titanium monosilicide (Cmmm, No. 65), +1% uniaxial strain along [100]; PBE; longest Ti bond length in the first coordination shell 2.818 Å; strain averaged over the two transverse directions -0.441 %
O8Ti3Zr (C222, No. 21); PBE; longest Ti bond length in the first coordination shell 2.086 Å
clinopyroxene NaO6Si2Ti, -0.75% uniaxial strain along [100]; PBE; longest Ti bond length in the first coordination shell 2.128 Å; strain averaged over the two transverse directions 0.184 %
Ba2O6TiZr (Amm2, No. 38); PBE; longest Ti bond length in the first coordination shell 1.975 Å
N2NbTi (P2/m, No. 10), -0.8% biaxial strain in the (001) plane; LDA; longest Ti bond length in the first coordination shell 2.147 Å; strain perpendicular to the (001) plane 0.736 %
MoTi (Cmmm, No. 65), -0.5% biaxial strain in the (001) plane; PBE; longest Ti bond length in the first coordination shell 3.172 Å; strain perpendicular to the (001) plane 0.531 %
TiVO4 (Cmmm), -0.5% biaxial strain in the (010) plane; PBEsol; longest Ti bond length in the first coordination shell 1.994 Å; strain perpendicular to the (010) plane 0.173 %
Mo2Ti (Fmmm, No. 69); PBEsol; longest Ti bond length in the first coordination shell 2.744 Å
AlAsTi (Fdd2, No. 43), +2.4% biaxial strain in the (001) plane; r²SCAN; longest Ti bond length in the first coordination shell 2.952 Å; strain perpendicular to the (001) plane -0.647 %
W2TiVO8 (Pmmm), +3% biaxial strain in the (001) plane; PBE (remark: doubtful); longest Ti bond length in the first coordination shell 2.037 Å; strain perpendicular to the (001) plane -1.248 %
Ge2HfSi2Ti (F222, No. 22); PBE; longest Ti bond length in the first coordination shell 2.936 Å
ZrTi2V2N5 (Immm), +1% biaxial strain in the (001) plane; PBE; longest Ti bond length in the first coordination shell 2.222 Å; strain perpendicular to the (001) plane -0.665 %
O8Si3Ti (Cmmm, No. 65), -2.4% biaxial strain in the (100) plane; PBEsol; longest Ti bond length in the first coordination shell 1.895 Å; strain perpendicular to the (100) plane 1.101 %
HfO8TiZr2 (C222, No. 21), +2% biaxial strain in the (001) plane; r²SCAN; longest Ti bond length in the first coordination shell 2.046 Å; strain perpendicular to the (001) plane -2.405 %
Si4Ti3Zr (Pm, No. 6), -0.5% biaxial strain in the (001) plane; r²SCAN; longest Ti bond length in the first coordination shell 2.853 Å; strain perpendicular to the (001) plane 0.430 %
CCrN3Ti3 (Cm, No. 8), -1% uniaxial strain along [001]; r²SCAN; longest Ti bond length in the first coordination shell 2.171 Å; strain averaged over the two transverse directions 0.221 %
orthorhombic SnTi3, +2% biaxial strain in the (010) plane; PBE; longest Ti bond length in the first coordination shell 2.985 Å; strain perpendicular to the (010) plane -2.986 %
Ni2RuSi8Ti (Cmmm, No. 65), at 12 GPa; PBEsol; longest Ti bond length in the first coordination shell 2.504 Å; volumetric strain -6.352 %
titanium orthosilicate (Cmmm, No. 65), +1.5% biaxial strain in the (010) plane; PBE; longest Ti bond length in the first coordination shell 2.018 Å; strain perpendicular to the (010) plane -0.261 %
Ti3NbSi2Ge2 (Pmmm), at 16 GPa; r²SCAN; longest Ti bond length in the first coordination shell 2.867 Å; volumetric strain -9.711 %
Si4TiW (Amm2, No. 38); PBEsol; longest Ti bond length in the first coordination shell 2.680 Å
MoTe4Ti (C2/m, No. 12), +1% uniaxial strain along [010]; rev-vdW-DF2; longest Ti bond length in the first coordination shell 2.783 Å; strain averaged over the two transverse directions -0.263 %
GeSi3TaTi (C222, No. 21), -1.5% biaxial strain in the (010) plane; r²SCAN; longest Ti bond length in the first coordination shell 3.242 Å; strain perpendicular to the (010) plane 0.532 %
O6PbSrTi2 (Pmm2, No. 25); PBE; longest Ti bond length in the first coordination shell 2.031 Å
PdSi2Ti (P21/m, No. 11), at 3 GPa; PBEsol; longest Ti bond length in the first coordination shell 2.718 Å; volumetric strain -1.914 %
NbO6SbTi (P-1, No. 2), -1% biaxial strain in the (001) plane; r²SCAN; longest Ti bond length in the first coordination shell 2.143 Å; strain perpendicular to the (001) plane 0.663 %
Ba2F6OTi (Cc, No. 9), -3% uniaxial strain along [010]; PBEsol; longest Ti bond length in the first coordination shell 2.055 Å; strain averaged over the two transverse directions 1.094 %
HfNiSi4Ti2 (Pm, No. 6), at 10 GPa; PBEsol (remark: doubtful); longest Ti bond length in the first coordination shell 2.818 Å
O4TaTi (Cmmm, No. 65), -1% uniaxial strain along [010]; PBE; longest Ti bond length in the first coordination shell 2.026 Å; strain averaged over the two transverse directions 0.193 %
HfSi4Ti3 (Pm, No. 6), +0.5% biaxial strain in the (001) plane; PBEsol; longest Ti bond length in the first coordination shell 2.811 Å; strain perpendicular to the (001) plane -0.432 %
GeSi3TiZr (C2, No. 5), -2% biaxial strain in the (001) plane; PBE; longest Ti bond length in the first coordination shell 3.315 Å; strain perpendicular to the (001) plane 0.648 %
HfIrSi4Ti2 (Pm, No. 6), +3% biaxial strain in the (001) plane; PBEsol; longest Ti bond length in the first coordination shell 2.787 Å; strain perpendicular to the (001) plane -3.303 %